Calculated properties

| Crystal | Space group | System | Method | Theoretical band-gap energy [eV] |
|---|---|---|---|---|
| KLaAl8 | C2/m | (010) surface, 8.9 Å film | GGA-PBE | 0.00 |